First-principles data

| compound | space group | system | theory | result |
|---|---|---|---|---|
| Ti2Fe2CoIrIn2 | P-4m2 | - | DFT (LDA) | density of states within about 0.4 eV of the Fermi level 0.535 states/eV per atom |
| N2 P1 Sn1 Ti4 | P-6m2 | Zr$_{\mathrm{Ti}}$ (site 2 of 2), 1 of 16 replaced | hybrid DFT (HSE06) | density of states within about 0.4 eV of the Fermi level 0.405 states/eV per atom |
| Au3 In2 Ni2 Pd2 | Cm | - | HSEsol | density of states within about 0.4 eV of the Fermi level 0.305 states/eV per atom; energy of mixing from Pd4Au3In2 and Ni4Au3In2 in the C2/m structure 26.59 meV/atom |
| Pt1 S1 Se3 Ta1 | P3m1 | Sb$_{\mathrm{Se}}$ (site 3 of 3), 1 of 12 replaced | r²SCAN+rVV10 | density of states within about 0.4 eV of the Fermi level 0.446 states/eV per atom |